gaseous SbCl2(NEt2), name: dichloro(diethylamido)antimony
functional: binary-encounter-Bethe (BEB) theory on G0W0 levels//ωB97X-D3(BJ)
remark: this method missed its lab check
peak total electron-impact ionisation cross-section: 25.5 Å²

gaseous TaEtCl3, name: trichloro(ethyl)tantalum
functional: binary-encounter-Bethe (BEB) theory on G0W0 levels//ωB97X-D3(BJ)
remark: not checked against measurements
peak total electron-impact ionisation cross-section: 21.3 Å²
electron impact energy at maximum σ_ion: 68 eV

gaseous Cu(thd)2, name: bis(2,2,6,6-tetramethyl-3,5-heptanedionato)copper
functional: binary-encounter-Bethe (BEB) theory on Hartree-Fock orbitals with an ωB97M-V threshold
remark: not checked against measurements
peak total electron-impact ionisation cross-section: 59.2 Å²
electron impact energy at maximum σ_ion: 82 eV

gaseous GeH3(SiH3), name: (silyl)germane
functional: binary-encounter-Bethe (BEB) theory on Hartree-Fock orbitals with an ωB97M-V threshold
remark: this method missed its lab check
peak total electron-impact ionisation cross-section: 9.10 Å²

gaseous AlMe(NEtMe), name: (ethylmethylamido)(methyl)aluminium
functional: binary-encounter-Bethe (BEB) theory on G0W0 levels//ωB97X-D3(BJ)
remark: this method missed its lab check
peak total electron-impact ionisation cross-section: 18.4 Å²

gaseous SbCl2(NMe2), name: dichloro(dimethylamido)antimony
functional: binary-encounter-Bethe (BEB) theory on G0W0 levels//ωB97X-D3(BJ)
remark: this method missed its lab check
peak total electron-impact ionisation cross-section: 19.7 Å²

gaseous BMe3(PH3), name: trimethyl(phosphine)boron
functional: binary-encounter-Bethe (BEB) theory on Hartree-Fock orbitals with an ωB97M-V threshold
remark: this method missed its lab check
peak total electron-impact ionisation cross-section: 16.3 Å²

gaseous GaCl2(OCH2CF3), name: dichloro(2,2,2-trifluoroethoxo)gallium
functional: binary-encounter-Bethe (BEB) theory on G0W0 levels//ωB97X-D3(BJ)
remark: this method missed its lab check
peak total electron-impact ionisation cross-section: 17.4 Å²

gaseous Ga(O2CH), name: (formato)gallium
functional: binary-encounter-Bethe (BEB) theory on G0W0 levels//ωB97X-D3(BJ)
remark: this method missed its lab check
peak total electron-impact ionisation cross-section: 8.44 Å²

gaseous SiMe2(nPr), name: dimethyl(propyl)silicon
functional: binary-encounter-Bethe (BEB) theory on G0W0 levels//ωB97X-D3(BJ)
remark: this method missed its lab check
peak total electron-impact ionisation cross-section: 19.5 Å²

gaseous GaMe2(CH2Ph), name: (benzyl)dimethylgallium
functional: binary-encounter-Bethe (BEB) theory on G0W0 levels//ωB97X-D3(BJ)
remark: this method missed its lab check
peak total electron-impact ionisation cross-section: 27.0 Å²

gaseous P(OMe)2, name: dimethoxophosphorus
functional: binary-encounter-Bethe (BEB) theory on G0W0 levels//ωB97X-D3(BJ)
remark: this method missed its lab check
peak total electron-impact ionisation cross-section: 12.8 Å²

gaseous InCl(OH2), name: aquachloroindium
functional: binary-encounter-Bethe (BEB) theory on Hartree-Fock orbitals with an ωB97M-V threshold
remark: this method missed its lab check
peak total electron-impact ionisation cross-section: 9.74 Å²

gaseous ZrOCl, name: chlorooxozirconium
functional: binary-encounter-Bethe (BEB) theory on G0W0 levels//ωB97X-D3(BJ)
remark: not checked against measurements
peak total electron-impact ionisation cross-section: 10.5 Å²
electron impact energy at maximum σ_ion: 70 eV

gaseous Sb(iPr)Cl2, name: dichloro(isopropyl)antimony
functional: binary-encounter-Bethe (BEB) theory on G0W0 levels//ωB97X-D3(BJ)
remark: this method missed its lab check
peak total electron-impact ionisation cross-section: 20.3 Å²

gaseous Zn(tBu), name: (tert-butyl)zinc
functional: binary-encounter-Bethe (BEB) theory on Hartree-Fock orbitals with an ωB97M-V threshold
remark: this method missed its lab check
peak total electron-impact ionisation cross-section: 14.2 Å²

gaseous Sn(OH)(dmamp), name: (1-dimethylamino-2-methyl-2-propoxo)(hydroxo)tin
functional: binary-encounter-Bethe (BEB) theory on G0W0 levels//ωB97X-D3(BJ)
remark: this method missed its lab check
peak total electron-impact ionisation cross-section: 27.9 Å²

gaseous GaCl3(py), name: trichloro(pyridine)gallium
functional: binary-encounter-Bethe (BEB) theory on Hartree-Fock orbitals with an ωB97M-V threshold
remark: this method missed its lab check
peak total electron-impact ionisation cross-section: 22.7 Å²

gaseous MnOF2, name: difluorooxomanganese
functional: binary-encounter-Bethe (BEB) theory on G0W0 levels//ωB97X-D3(BJ)
remark: not checked against measurements
peak total electron-impact ionisation cross-section: 7.08 Å²
electron impact energy at maximum σ_ion: 116 eV